Simulation summary

Within r2SCAN+D3(BJ), Be on the Ga site in tetragonal Ga2S2Te (I41md, tetragonal) (1 in 16) is found to have a calculated widest gap in the density of states around E_F of 2.330 eV and a calculated E_LUMO − E_HOMO of 0.050 eV.
Within DFT-HSE06, Sc on the Ti site in hexagonal TiGa6 (P63/mmc, hexagonal) (1 in 6) is found to have an electronic density of states near the Fermi level (within about 0.4 eV) of 0.317 states/eV per atom.